amorphous Si3N4 with 4.3 NH2 and 4.3 NH per nm², band of the N-H stretch of hydrogen-bonded NH bonded to two Si (2 modes per cell), 1.2 nm² cell; r2SCAN+rVV10 (remark: such values missed their lab check in r2SCAN+rVV10; one small patch, and a learned potential made the glass; rough for a hydrogen-bonded group); anharmonic vibrational frequency in the Morse approximation: 3269 cm⁻¹
amorphous SiO2 with 4.1 OH per nm², band of the O-H stretch of hydrogen-bonded OH bonded to Si (the lower in wavenumber of 2 such; one mode per cell) at the reacting site after the step O-H* + SiH3(NiPr2) → O-SiH3* + HNiPr2, 1.5 nm² cell; r2SCAN+rVV10 (remark: such values missed their lab check in r2SCAN+rVV10; one small patch, and a learned potential made the glass; the product may have lower forms; rough for a hydrogen-bonded group); anharmonic vibrational frequency in the Morse approximation: 3187 cm⁻¹
surface-hydroxylated α-Al2O3(0001) with bridge-bonded OH at an areal density of 15.3 nm⁻², band of the O-H stretch of hydrogen-bonded OH bonded to two Al (one mode per cell) at the reacting site before the step O-MoF5* + H2O → O-MoF4(OH)* + HF (earlier: MoF6 binds at O-H and loses F as HF), cell covering 1.4 square nanometres; r2SCAN+rVV10 (remark: such values missed their lab check in r2SCAN+rVV10; rough for a hydrogen-bonded group); anharmonic vibrational frequency in the Morse approximation: 3627 cm⁻¹
AlN(0001) with OH and H2O coadsorbed in a 3:1 ratio and occupying all top-layer Al sites, band of the O-H stretch of weakly hydrogen-bonded OH bonded to Al (the higher in wavenumber of 2 such; one mode per cell), cell covering 1.0 square nanometres; r2SCAN+rVV10 (remark: the slab has an unscreened polarization field; noisy force constants; rough for a hydrogen-bonded group); anharmonic vibrational frequency in the Morse approximation: 3623 cm⁻¹